First-principles data

CsSrBi (P4/nmm); MACE-MPA-0+D3(BJ) (machine-learned potential); G_VRH: 6.77 GPa; polycrystalline Young's modulus (Hill): 17.78 GPa; second-order elastic constant C11: 25.36 GPa; second-order elastic constant C12: 10.28 GPa; second-order elastic constant C13: 11.89 GPa; second-order elastic constant C33: 23.57 GPa
hexagonal-diamond Ge, Bi substitutional (BiGe), substitution level 1/48; PET-MAD-S 1.6 (machine-learned potential); substitution energy E_sub: 1.14 eV
Ta2Se9 (P-1); r2SCAN+D3(BJ); lattice parameter a: 8.209 Å; lattice constant b: 8.326 Å; c: 8.438 Å
Zr3S3Se2Te (Cm), sheet, 1 layer; HSEsol; CBM depth below vacuum: 5.00 eV
Y2Se3S (P1); r2SCAN meta-GGA; θD^el: 266.5 K
Bi2CoLa4 (Cmmm); HSE06 hybrid DFT; bulk modulus: 45 GPa
Al3Ir (P6_3/mmc), Cd substituting for Ir (CdIr), 5.56% Cd substitution; MVS (remark: doubtful: the cells may differ in a second way, such as a distortion that only some of them made, so their differences needn't come from the stated change); density of states within about 0.4 eV of the Fermi energy: 0.123 states/eV per atom
TiZrLu2O7 (Imma); HSE06 hybrid DFT (remark: doubtful: it includes the strain energy of another functional's geometry); energy of mixing ΔE_mix (reference states: Lu2Ti2O7 and Lu2Zr2O7, both in space group Fd-3m): 1.113 meV per atom
Al2PtCo3Ir2 (Pmmm); r2SCAN meta-GGA; net magnetic moment μ: 0.82 μB/atom
Au2RhNb2 (Immm), (110)-oriented surface, 9.3 Å thick film; HISS+SOC; density of states within about 0.2 eV of the Fermi energy: 0.562 states/eV per atom
Pt3Al3NbTi (Pmm2); HSE06 hybrid DFT; calculated energy band gap: 0.00 eV
In4P3As (Pm), Si substituting for In (SiIn) (site 1 of 8), substitution level 1/16; MVS (remark: doubtful); net spin magnetisation per cell: 0.407 μB; largest atomic spin magnetic moment: 0.050 μB
CrCoMgS4 (Imma), Bi substituting for S (BiS) (next to 2 Co, 1 Cr and 1 Mg), substitution level 1/16; r2SCAN meta-GGA; lattice parameter a: 7.094 Å; lattice constant b: 7.130 Å; c: 10.07 Å; average of the 4 shortest interatomic distances from the doping site: 2.723 Å; relative change in mean atomic volume: 2.576 %
MnCuIn2S4 (I-42m), neutral vacancy on the In sublattice (VIn), 32 atoms/cell; r2SCAN meta-GGA; density of states within about 0.4 eV of the Fermi energy: 0.173 states/eV per atom; spin polarization near EF: -33.40 %; net spin magnetisation per cell: 19.59 μB; largest atomic spin magnetic moment: 4.307 μB
Cr4V3 (R-3), Sn substituting for vanadium (Sn_V), substitution level 1/12; r2SCAN meta-GGA; lattice parameter a: 10.88 Å; c: 5.029 Å; average of the 8 shortest interatomic distances from the doping site: 2.612 Å; relative change in mean atomic volume: 2.327 %
NiZr2AsP (P6_3/mmc), (11-20)-oriented surface, 7.6 Å thick film; r2SCAN+rVV10; surface formation energy: 2.11 J/m²